Computed values

At the r2SCAN+rVV10 level, atomic H adsorbed on 4H-SiC(000-1), with one H on each top C atom (coverage 1.02 per nm²) shows a Bader charge on the adsorbate (net, positive for electron loss) of -0.01 e, an E_vac(after adsorption) − E_vac(before adsorption) of 0.07 eV and an absolute Hirshfeld spin moment of the adsorbate of 0.86 Bohr magnetons.
According to r2SCAN meta-GGA, an O atom (bonded to 2 In and 2 Zn; 2.66 Å from the defect) at interstitial H (charge -1; as H on metal; nearest metals In at 1.9 Å, In at 1.9 Å, Ga at 2.8 Å, Ga at 2.9 Å and In at 3.2 Å) in amorphous indium gallium zinc oxide with an atomic ratio of In:Ga:Zn = 4:2:3 (remark: such values missed their lab check; a learned potential made the glass; usually not the lowest form at this charge) has a ¹⁷O QCC (C_Q) of 2.59 MHz and an EFG asymmetry parameter η of 0.18.
According to PBE0-D3(BJ)//ωB97X-D3(BJ), the gas-phase dissociative ionization e⁻ + Rh(hfac)(C2H4) → Rh(hfac)⁺ + C2H4 + 2 e⁻ (hfac: hexafluoroacetylacetonato) (remark: not checked against measurements) has a thermochemical reaction threshold ΔE(0 K) of 9.86 eV.
At the r2SCAN+rVV10 level, a free-standing (011) film of 12 cation layers cut from polar orthorhombic (Pca21) Hf0.5Zr0.5O2 (polar axis c, Hf and Zr in alternate planes, 1×2 cell, with 1 × (O²⁻ added on the positive face and O²⁻ taken off on the negative face) per 75 Å² cell) (remark: not checked against measurements) shows a percentage change from bulk in the separation of cation layers 7 and 8 (labelled from the positively polarised face) of -0.4 %, a percentage change from bulk in the separation of cation layers 8 and 9 (labelled from the positively polarised face) of 0.9 %, a percentage change from bulk in the separation of cation layers 9 and 10 (labelled from the positively polarised face) of -1.3 %, a percentage change from bulk in the separation of cation layers 10 and 11 (labelled from the positively polarised face) of 5.0 % and a percentage change from bulk in the separation of cation layers 11 and 12 (labelled from the positively polarised face) of -9.8 %.
According to r2SCAN meta-GGA, w-ZnO with 50% Mg on the cation sublattice, ordered as complete columns parallel to c (stress-free, Zn24Mg24O48 cell, uniform polarization reversal through the layered hexagonal structure) (remark: the same calculation in r2SCAN+rVV10 missed its lab check; real films switch at far lower fields) has an E_c,int from the path's maximum slope, forward direction of 11.6 MV/cm and a homogeneous-switching coercive field from the path's steepest slope, backward of 11.7 MV/cm.
According to optB88-vdW//rev-vdW-DF2, AlH adsorbed on the W(110) surface (remark: the same calculation in rev-vdW-DF2 missed its lab check) has an E_f relative to Al(s) and H2(g) of -1.01 eV.
According to LDA on rescaled PBEsol geometries, lead(111) surface [Fm-3m] (unreconstructed) (remark: not checked against measurements) has an electron work function of 4.05 eV. Measurements on it find a work function of 4.05 eV (single crystal, (111) face, angle-resolved photoemission).
At the transition-state theory on r2SCAN+rVV10 level, the reaction [C5H13O2Si]* + Ru(tmm)(CO)3 → [C5H13O2Si]Ru(tmm)(CO)2* + CO (Ru(tmm)(CO)3 = tricarbonyl(trimethylenemethane)ruthenium) at a full inhibitor layer of trimethoxy(propyl)silane (bound by Si(nPr)(OMe)3 + H* → SiC5H13O2* + CH4O; 2.5 per nm²) on amorphous HfO2 with 6.7 OH per nm² (1.19 nm² cell, gas at 10 Pa) (remark: not checked against measurements; one patch of a glass that a learned potential made; with estimated vibrations) shows an Arrhenius activation energy of the reaction from the adsorbed state at 250 °C of 1.84 eV, a log10(A / s⁻¹) for the reaction from the adsorbed state at 250 °C of 13.2, a log10 of the forward rate constant from the adsorbed state (s⁻¹) at 250 °C of -4.5, a log10(k_rev/s⁻¹) at 250 °C of 11.3 and a log10 of the reactive sticking probability at 250 °C of -17.9.
According to PBEsol on r2SCAN geometries, an added Ga atom in a-Si4O5N2 (charge +2, Fermi level at mid-gap, mean over cells' lowest sites) (remark: not checked against measurements; a learned potential made the glass; charge or spin leaves the guest in some cells) has a dissolution energy relative to bulk Ga of 2.99 eV and a dissolution energy with respect to a free Ga atom of -0.07 eV.
At the r2SCAN+rVV10 level, the reaction BH3(g) → BH2* + H* (dissociative adsorption) at the two atoms of one dimer (bare Ge and bare Ge) on clean Si0.75Ge0.25(001)-(2×1) with a_in-plane = a_Si (ε = −1.0%) (2.36 nm² cell) (remark: not checked against measurements; one random arrangement of the alloy) shows a binding energy before reaction (negative if bound) of -1.52 eV and an overall reaction energy, from the separated reactants to the product of -1.46 eV.
At the r2SCAN-D4//ωB97X-D3(BJ) level, gaseous VOBr3 (name: tribromooxovanadium) (remark: not checked against measurements) shows a vertical IE of 10.41 eV, an adiabatic IP of 10.47 eV, a VEA of 2.64 eV, an adiabatic EA of 3.17 eV and a vertical detachment energy of the anion of 3.46 eV.
According to DD-PBE0 on HSE06 geometries, a Cr-on-Ga substitution in wurtzite gallium nitride (charge 0, spin 3/2, about C1 symmetry, nucleus: Ga with 4 N at 1.94 to 1.96 Å, 3.16 Å from the atom with the most spin) (remark: the isotropic part lacks core polarization) has a ⁶⁹Ga isotropic hyperfine coupling of 18.8 MHz and an anisotropic part (A∥ − a_iso)/2 of the ⁶⁹Ga hyperfine interaction of 1.06 MHz.